Computed values

compound, system, theory, minimum Ti–N bond length [Å], max. Ti-N bond distance [Å], length of the Ti-N bond to the adsorbed species [Å]
pristine TiN(100), "surface Ti atom (bonded to 5 N, and to N of the adsorbate; 0.1 Å below the adsorbate-free surface's top heavy atom) beside intact adsorbed SiH3(NMe2), surface coverage 0.86 nm⁻²", r2SCAN+rVV10, 2.01, 2.25, 2.45